DFT results

UO₂(OH)₂·H₂O (#11) / r²SCAN+rVV10 / computed direct band gap: 2.63 eV